Computed values

CaLaTi$_{2}$O$_{6}$ (space group Fm$\bar{3}$m, cubic) was studied in BLYP (remark: doubtful: it includes the strain energy of another functional's geometry), where its E$_{form}$ equals -3.47 eV atom⁻¹.
Within DFT-PBE, LaV$_{12}$B$_{6}$ (space group R$\bar{3}$m, rhombohedral) is found to have an E$_{form}$ of -0.25 eV atom⁻¹.
Ba$_{2}$SbTaO$_{6}$ (space group P4/mmm, tetragonal) was studied in DFT-PBE (remark: doubtful: it includes the strain energy of another functional's geometry), where its E$_{form}$ equals -2.43 eV atom⁻¹.
α-quartz-type CO$_{2}$ was studied in SevenNet-l3i5 (machine-learned potential), where its E$_{form}$ equals -0.72 eV atom⁻¹.
Within AM05, KCaZrNbO$_{6}$ (space group F$\bar{4}$3m, cubic) is found to have an E$_{form}$ of -3.01 eV atom⁻¹.
Within MACE-MPA-0 (machine-learned potential), LaY$_{2}$AlO$_{6}$ (space group Pmn2$_{1}$, orthorhombic) is found to have an E$_{form}$ of -3.33 eV atom⁻¹.
Within DFT-PBEsol, MgB$_{2}$HfO$_{6}$ (space group R$\bar{3}$, rhombohedral) is found to have an E$_{form}$ of -2.94 eV atom⁻¹.
PtHgIn (space group P3m1, trigonal) (ordering with P3m1 symmetry, 33% of pairs unlike) was studied in optB88-vdW, where its E$_{form}$ equals -0.18 eV atom⁻¹.
Within DFT-r2SCAN, Ga4AlPAs4 (space group Cm) (remark: doubtful: it includes the strain energy of another functional's geometry) is found to have an E$_{form}$ of -0.50 eV atom⁻¹.
Sn₂HfNbO₆ (tin hafnium niobium oxide) (space group P4/mmm) was studied in DFT-PBEsol, where its E$_{form}$ equals -2.26 eV atom⁻¹.
Within r2SCAN+D3(BJ), ordered W$_{0.75}$Mo$_{0.25}$Se$_{0.5}$Te$_{1.5}$ (space group Pm, monoclinic) is found to have an E$_{form}$ of -0.25 eV atom⁻¹.
SrPbRu2O6 (space group Pmma) (Pmma order with 33% unlike pairs) was studied in DFT-PBEsol (remark: doubtful: it includes the strain energy of another functional's geometry), where its E$_{form}$ equals -1.63 eV atom⁻¹.